First-principles data

Compound & Symmetry & Theory & Result \\
\hline
La2NH3 & C2/m & r2SCAN shifted to the HSE06 gap & zero-frequency electronic refractive index 2.34; high-frequency dielectric constant ε∞ 5.49; refractive index n (λ = 589 nm) 2.54; zero-frequency electronic birefringence Δn(0) 0.036; optical anisotropy Δn (589 nm) 0.043; optical absorption edge at 1 μm⁻¹ (direct transitions only) 2.68 eV \\
K3At2Cl & P-3m1 & r2SCAN+rVV10 shifted to the HSE06 gap & zero-frequency electronic refractive index 1.76; high-frequency dielectric constant ε∞ 3.10; refractive index n (λ = 589 nm) 1.81; zero-frequency electronic birefringence Δn(0) 0.007; optical anisotropy Δn (589 nm) 0.007; Abbe number 23 \\
Cs4Mg2PbSn & Amm2 & r2SCAN shifted to the HSE06 gap & zero-frequency electronic refractive index 3.25; high-frequency dielectric constant ε∞ 10.6; refractive index n (λ = 589 nm) 2.91; zero-frequency electronic birefringence Δn(0) 0.620; optical anisotropy Δn (589 nm) 1.205; optical absorption edge at 1 μm⁻¹ (direct transitions only) 0.94 eV \\
Ge2P2Se6 & Pc & r2SCAN+rVV10 shifted to the HSE06 gap & zero-frequency electronic refractive index 2.93; high-frequency dielectric constant ε∞ 8.56; refractive index n (λ = 589 nm) 3.31; zero-frequency electronic birefringence Δn(0) 0.145; optical anisotropy Δn (589 nm) 0.241; optical absorption edge at 1 μm⁻¹ (direct transitions only) 2.38 eV \\
lithium protactinium plutonium sulfide (Li3PaPu3S8) & R-3m & r2SCAN shifted to the HSE06 gap & zero-frequency electronic refractive index 2.78; high-frequency dielectric constant ε∞ 7.74; refractive index n (λ = 589 nm) 2.62; zero-frequency electronic birefringence Δn(0) 0.697; optical anisotropy Δn (589 nm) 0.368; optical absorption edge at 1 μm⁻¹ (direct transitions only) 1.18 eV \\
silver manganese fluoride (AgMnF4) & P2_1/c & r2SCAN+U shifted to the HSE06 gap & zero-frequency electronic refractive index 1.75; high-frequency dielectric constant ε∞ 3.07; refractive index n (λ = 589 nm) 1.83; zero-frequency electronic birefringence Δn(0) 0.121; optical anisotropy Δn (589 nm) 0.173; Abbe number 9.1 \\
BiIn2Se4 & I4/m & r2SCAN+rVV10 shifted to the HSE06 gap & zero-frequency electronic refractive index 2.87; high-frequency dielectric constant ε∞ 8.21; refractive index n (λ = 589 nm) 3.28; zero-frequency electronic birefringence Δn(0) 0.285; optical anisotropy Δn (589 nm) 0.684; optical absorption edge at 1 μm⁻¹ (direct transitions only) 1.74 eV \\
potassium zinc cobalt fluoride (K3Zn2CoF9) & P-3m1 & r2SCAN+U shifted to the HSE06 gap & zero-frequency electronic refractive index 1.49; high-frequency dielectric constant ε∞ 2.23; refractive index n (λ = 589 nm) 1.50; zero-frequency electronic birefringence Δn(0) 0.001; optical anisotropy Δn (589 nm) 0.001; Abbe number 82 \\
calcium cerium hafnium phosphide (Ca3Ce2HfP6) & C2/m & r2SCAN shifted to the HSE06 gap & zero-frequency electronic refractive index 3.64; high-frequency dielectric constant ε∞ 13.3; refractive index n (λ = 589 nm) 4.27; zero-frequency electronic birefringence Δn(0) 0.428; optical anisotropy Δn (589 nm) 1.587; optical absorption edge at 1 μm⁻¹ (direct transitions only) 1.45 eV \\
scandium uranium oxide (Sc6UO12) & R-3 & r2SCAN shifted to the HSE06 gap & zero-frequency electronic refractive index 2.06; high-frequency dielectric constant ε∞ 4.23; refractive index n (λ = 589 nm) 2.10; zero-frequency electronic birefringence Δn(0) 0.051; optical anisotropy Δn (589 nm) 0.055; Abbe number 34 \\
lead gallium fluoride (Pb5Ga3F19) & I4cm & r2SCAN shifted to the HSE06 gap + spin-orbit coupling & zero-frequency electronic refractive index 1.70; high-frequency dielectric constant ε∞ 2.89; refractive index n (λ = 589 nm) 1.72; zero-frequency electronic birefringence Δn(0) 0.022; optical anisotropy Δn (589 nm) 0.024; Abbe number 41 \\
AlMg2BaLiSi3O10F2 & P1 & r2SCAN shifted to the HSE06 gap & zero-frequency electronic refractive index 1.59; high-frequency dielectric constant ε∞ 2.53; refractive index n (λ = 589 nm) 1.60; zero-frequency electronic birefringence Δn(0) 0.012; optical anisotropy Δn (589 nm) 0.013; Abbe number 77 \\
promethium samarium nitride (PmSm4N5) & I4 & r2SCAN shifted to the HSE06 gap & zero-frequency electronic refractive index 3.50; high-frequency dielectric constant ε∞ 12.3; refractive index n (λ = 589 nm) 2.76; zero-frequency electronic birefringence Δn(0) 0.119; optical anisotropy Δn (589 nm) 0.033; optical absorption edge at 1 μm⁻¹ (direct transitions only) 0.86 eV \\
FrAsH & C2/m & r2SCAN+rVV10 shifted to the HSE06 gap & zero-frequency electronic refractive index 2.23; high-frequency dielectric constant ε∞ 4.98; refractive index n (λ = 589 nm) 2.41; zero-frequency electronic birefringence Δn(0) 0.270; optical anisotropy Δn (589 nm) 0.401; optical absorption edge at 1 μm⁻¹ (direct transitions only) 1.56 eV \\
cesium praseodymium titanium selenide (CsPrTiSe4) & P2_1/m & r2SCAN+rVV10 shifted to the HSE06 gap & zero-frequency electronic refractive index 2.42; high-frequency dielectric constant ε∞ 5.84; refractive index n (λ = 589 nm) 2.65; zero-frequency electronic birefringence Δn(0) 0.126; optical anisotropy Δn (589 nm) 0.192; optical absorption edge at 1 μm⁻¹ (direct transitions only) 2.63 eV \\
Ag2MnF6 & C2/m & r2SCAN+U shifted to the HSE06 gap & zero-frequency electronic refractive index 1.89; high-frequency dielectric constant ε∞ 3.58; refractive index n (λ = 589 nm) 2.02; zero-frequency electronic birefringence Δn(0) 0.071; optical anisotropy Δn (589 nm) 0.140; Abbe number 6.8 \\